Calculated properties

With r2SCAN meta-GGA, we obtain for trigonal ZrNbSe2Te2 (space group P-3m1) (remark: doubtful: it includes the strain energy of another functional's geometry) an E_form of -0.92 eV atom⁻¹. With HSE06 hybrid DFT, we obtain for cubic BeHg3S4 (space group P-43m) an E_form of -0.44 eV atom⁻¹. With r2SCAN meta-GGA, we obtain for GaInS2 (space group R-3m) an E_form of -0.51 eV atom⁻¹. Calculations on CuFe8Pt (space group Cmmm) with DFT (PBEsol) yield an E_form of 0.02 eV atom⁻¹. Calculations on triclinic Sc2Si4O11 (space group P-1) with rev-vdW-DF2 yield an E_form of -3.06 eV atom⁻¹. Calculations on rhombohedral Zr2IrCo (space group R-3m) with OFR2 (remark: doubtful: it includes the strain energy of another functional's geometry) yield an E_form of -0.62 eV atom⁻¹. Calculations on rhombohedral CsBrF6 (space group R-3m) with DFT (PBEsol) yield an E_form of -1.63 eV atom⁻¹. Calculations on monoclinic CuZnGaSe3 (space group Cc) with BEEF-vdW (remark: doubtful: it includes the strain energy of another functional's geometry) yield an E_form of -0.54 eV atom⁻¹.